Calculated properties

formula, case, functional, remark, shortest adsorbate–surface C–Ga distance [Å], shortest adsorbate–surface In–O distance [Å], largest Δd(In-C) on adsorption [Å], "largest C-C bond length change, adsorbed minus free molecule [Å]", largest Δd(C-H) on adsorption [Å]
InCp adsorbed on bare β-Ga2O3(010), "coverage 0.73 per nm², intact", r²SCAN+rVV10, "partly dissociated, with a bond stretched by over 18%; the surface is metastable, as it has a lower form", 2.12, 2.20, 1.746, 0.059, 0.015